DFT results

* tetragonal perovskite BaTiO3, bismuth on the titanium site (BiTi): DD-RSH-CAM (remark: the perfect host is probably unstable at 0 K) distance from the Bi atom to its nearest neighbour, O (charge +1) 2.05 Å, displacement of the Bi atom from the lattice site (charge +1) 0.14 Å, distance from the Bi atom to its nearest neighbour, O (charge -1) 2.21 Å, displacement of the Bi atom from the lattice site (charge -1) 0.07 Å